vdW-DF-cx run on Ge2Hf3 (P4/mbm), Pt_Ge, 1 in 12 (remark: doubtful: it includes the strain energy of another functional's geometry) finished: substitution energy E_sub = 0.09 eV
r²SCAN run on rutile stannic oxide (P4_2/mnm), Be_Sn, 1 in 16 finished: substitution energy E_sub = 4.11 eV
LAK run on Hg2MgSeTe2 (010) (Cm), 9.0 Å film (remark: doubtful: it includes the strain energy of another functional's geometry) finished: surface energy γ = 0.22 J/m2
PBEsol run on AlRbS2 (C2), V_S^{0} (4-fold site), 32-atom cell, from the pure elements finished: defect formation energy = 3.44 eV
PBEsol run on ZnGeO3 (Pnma) finished: calculated band gap = 1.93 eV
r2SCAN+SOC run on Au4BiIn7 (P-43m) finished: electronic density of states near the Fermi level (within about 0.4 eV) = 0.337 states/eV per atom
PBEsol run on Co (Fm-3m), Hf substituting for Co, 1 in 27 finished: electronic density of states near the Fermi level (within about 0.4 eV) = 1.142 states/eV per atom, DOS spin polarization near E_F = -59.11 %, total spin moment m_s of the cell = 39.29 μB, maximum site-projected spin moment = 1.673 μB
CAM-B3LYP run on FeLa2LiO6 (R-3), Br_Li, 1 in 4 (remark: not the ground state; doubtful) finished: calculated widest band gap in the vicinity of the Fermi level = 4.628 eV